First-principles data

According to r2SCAN, the Ba-Sc-Al compound BaSc4Al5 in P4/mmm has an electronic density of states near the Fermi level (within about 0.4 eV) of 0.556 states/eV per atom.